Computed values

formula  system  functional  remark  ¹⁷O C_Q [MHz]
low-density amorphous structure of InGaZnO4 at 5.53 grams per cubic centimetre  O atom (bonded to 2 In, 1 Ga and 1 Zn; 3.47 Å from the defect) at an O vacancy holding one H (charge -1; as H on metal; the missing O was bonded to 2 In and 1 Zn; nearest metals Zn at 1.7 Å, In at 1.7 Å, In at 2.3 Å, Zn at 3.2 Å and In at 3.3 Å)  LAK on r2SCAN geometries  such values missed their lab check; a learned potential made the glass; metals trap two of the electrons, and in HSE06 such forms are almost never as stable as charge +1  -2.98